According to PBE0-D3(BJ)/SMD//B3LYP-D4 with 12 explicit outer waters, the aqueous equilibrium [Al(SO4)(H2O)5]⁺ + SO4²⁻ ⇌ [Al(SO4)2(H2O)4]⁻ + H2O (ligand, in any protonation state: sulfate) (remark: the same calculation in ωB97M-V/SMD missed its lab check; the method's mean absolute error on like measurements is 2.2 log units) has a base-10 logarithm of the binding constant K at 25 °C of 2.8.
According to ωB97M-V/SMD//B3LYP-D4 with 12 explicit outer waters, the reaction of [Ga(H2O)6]³⁺ with C3H4N2 in water to yield [Ga(C3H4N2)(H2O)5]³⁺ and H2O (ligand, in any protonation state: pyrazole) (remark: this method missed its lab check; the method's mean absolute error on like measurements is 1.8 log units) has a base-10 logarithm of the binding constant K at 25 °C of 2.5 and a standard reaction free energy ΔG° at 25 °C of -14.4 kJ mol⁻¹.
According to ωB97M-V/C-PCM//B3LYP-D4 with no outer waters, the aqueous ligand exchange [Pt(H2O)4]²⁺ + Cl⁻ → [PtCl(H2O)3]⁺ + H2O (remark: the same calculation in ωB97M-V/SMD missed its lab check) has a base-10 logarithm of the binding constant K at 25 °C of 18.5.
At the ωB97M-V/SMD//B3LYP-D4 with 12 explicit outer waters level, the aqueous equilibrium [Ga(H2O)6]³⁺ + C4H5NO4²⁻ ⇌ [Ga(C4H5NO4)(H2O)3]⁺ + 3 H2O (ligand, in any protonation state: iminodiacetate) (remark: this method missed its lab check; the method's mean absolute error on like measurements is 1.8 log units; a structure keeps a stray imaginary mode) shows a base-10 logarithm of the binding constant K at 25 °C of 17.9 and a standard reaction free energy ΔG° at 25 °C of -102.0 kJ mol⁻¹.
According to ωB97M-V/SMD//B3LYP-D4 with 12 explicit outer waters plus a DLPNO-CCSD(T) correction found without them, the reaction of [Pb(NH3)(H2O)5]²⁺ with NH3 in water to give [Pb(NH3)2(H2O)2]²⁺ and 3 H2O (remark: the same calculation in ωB97M-V/SMD missed its lab check; the method's mean absolute error on like measurements is 2.3 log units) has a base-10 logarithm of the binding constant K at 25 °C of 2.6.
At the ωB97M-V/SMD//B3LYP-D4 with 12 explicit outer waters level, the aqueous equilibrium [Hg(H2O)6]²⁺ + NO3⁻ ⇌ [Hg(NO3)(H2O)5]⁺ + H2O (ligand, in any protonation state: nitrate) (remark: this method missed its lab check; the method's mean absolute error on like measurements is 1.8 log units) shows a base-10 logarithm of the binding constant K at 25 °C of 2.0 and a standard reaction free energy ΔG° at 25 °C of -11.2 kJ mol⁻¹.
At the LC-ωPBE-D3(BJ)/SMD//B3LYP-D4 with no outer waters level, [Co(H2O)6]³⁺(aq) + Cl⁻(aq) ⇌ [CoCl(H2O)5]²⁺(aq) + H2O (remark: the same calculation in ωB97M-V/SMD missed its lab check; the method's mean absolute error on like measurements is 8.8 log units) shows a base-10 logarithm of the binding constant K at 25 °C of 15.6.
According to r²SCAN-D4/SMD//B3LYP-D4 with no outer waters, the reaction [MoF5(H2O)]²⁻ + F⁻ ⇌ [MoF6]³⁻ + H2O in aqueous solution (remark: the same calculation in ωB97M-V/SMD missed its lab check; the method's mean absolute error on like measurements is 8.8 log units) has a base-10 logarithm of the binding constant K at 25 °C of 8.7.
At the ωB97M-V/C-PCM//B3LYP-D4 with no outer waters level, the aqueous-phase ligand substitution step [Zn(NH3)(H2O)5]²⁺ + NH3 ⇄ [Zn(NH3)2(H2O)4]²⁺ + H2O (remark: the same calculation in ωB97M-V/SMD missed its lab check) shows a base-10 logarithm of the binding constant K at 25 °C of 4.4.
At the r²SCAN-D4/SMD//B3LYP-D4 with no outer waters level, the aqueous ligand substitution [TeF4(H2O)] + F⁻ → [TeF5]⁻ + H2O (remark: the same calculation in ωB97M-V/SMD missed its lab check; the method's mean absolute error on like measurements is 8.8 log units) shows a base-10 logarithm of the binding constant K at 25 °C of 21.5.
At the PBE0-D3(BJ)/SMD//B3LYP-D4 with no outer waters level, the reaction [Ru(H2O)6]²⁺ + C2O4²⁻ ⇌ [Ru(C2O4)(H2O)4] + 2 H2O in aqueous solution (ligand, in any protonation state: oxalate) (remark: the same calculation in ωB97M-V/SMD missed its lab check; the method's mean absolute error on like measurements is 8.8 log units) shows a base-10 logarithm of the binding constant K at 25 °C of 16.0.
According to ωB97M-V/SMD//B3LYP-D4 with 12 explicit outer waters, the solution-phase equilibrium NCS⁻ + [Co(H2O)6]²⁺ ⇌ [Co(NCS)(H2O)5]⁺ + H2O (solvent: water) (ligand, in any protonation state: thiocyanate) (remark: this method missed its lab check; the method's mean absolute error on like measurements is 1.8 log units) has a base-10 logarithm of the binding constant K at 25 °C of 4.8 and a standard reaction free energy ΔG° at 25 °C of -27.1 kJ mol⁻¹.
At the LC-ωPBE-D3(BJ)/SMD//B3LYP-D4 with no outer waters level, the aqueous-phase conversion of [Ga(H2O)6]³⁺ to [Ga(C2H7NO)(H2O)4]³⁺ by uptake of neutral C2H7NO and loss of 2 H2O (ligand, in any protonation state: ethanolamine) (remark: the same calculation in ωB97M-V/SMD missed its lab check; the method's mean absolute error on like measurements is 8.8 log units) shows a base-10 logarithm of the binding constant K at 25 °C of 11.4.
According to LC-ωPBE-D3(BJ)/SMD//B3LYP-D4 with no outer waters, the solution-phase equilibrium C3H3N2⁻ + [Ru(H2O)6]²⁺ ⇌ [Ru(C3H4N2)(OH)(H2O)4]⁺ + H2O (solvent: water) (ligand, in any protonation state: pyrazole) (remark: the same calculation in ωB97M-V/SMD missed its lab check; the method's mean absolute error on like measurements is 8.8 log units) has a base-10 logarithm of the binding constant K at 25 °C of 20.4.
At the ωB97M-V/C-PCM//B3LYP-D4 with no outer waters level, the aqueous equilibrium [Fe(H2O)6]³⁺ + C6H4O2²⁻ ⇌ [Fe(C6H4O2)(H2O)4]⁺ + 2 H2O (ligand, in any protonation state: catecholate) (remark: the same calculation in ωB97M-V/SMD missed its lab check; a ligand is largely a radical, so the oxidation state is only formal) shows a base-10 logarithm of the binding constant K at 25 °C of 73.0.
At the ωB97M-V/SMD//B3LYP-D4 with no outer waters level, the aqueous-phase ligand substitution [Mn(H2O)6]²⁺ + C2H4NO2⁻ → [Mn(C2H4NO2)(H2O)4]⁺ + 2 H2O (ligand, in any protonation state: glycinate) (remark: this method missed its lab check; the method's mean absolute error on like measurements is 8.1 log units) shows a base-10 logarithm of the binding constant K at 25 °C of 10.6 and a standard reaction free energy ΔG° at 25 °C of -60.5 kJ mol⁻¹.